| Formula | Symmetry | Functional | Remark | Formation energy from the elements [eV/atom] |
|---|---|---|---|---|
| tetragonal Al3Cu3NbTi | P4mm | HSE06 | - | -0.10 |
| tetragonal Mo2YSi2C | P4/mmm | optB88-vdW | doubtful: it includes the strain energy of another functional's geometry | -0.43 |
| rhombohedral ordered Ga0.375Al0.625Sb | R3m | PET-OMAD-S (machine-learned potential) | - | -0.12 |
| monoclinic GaCd3In2Zn2Sr2 | C2 | r2SCAN+rVV10 | - | -0.34 |
| tetragonal Co2ZrSi2 | I4/mmm | OFR2 | doubtful: it includes the strain energy of another functional's geometry | -0.80 |
| trigonal Ti2SSeTe2 | P3m1 | r2SCAN | doubtful: it includes the strain energy of another functional's geometry | -0.95 |
| tetragonal Cu3Ag5 | P4/mmm | r2SCAN+D3(BJ) | doubtful: it includes the strain energy of another functional's geometry | 0.09 |
| cubic AlNaRb2H6 | Fm-3m | SevenNet-0 (machine-learned potential) | - | -0.28 |